Calculated properties

With DFT-r2SCAN, we obtain for the (121) surface of CdAsP (I212121) an E_surf of 0.59 J/m².